UPdIn (P-62m): theory against experiment

### Lattice constant c
| source | value | notes |
|---|---|---|
| DFT (PBEsol) | 4.223 Å | calculated |
| experiment | 4.096 Å | Fe2P type |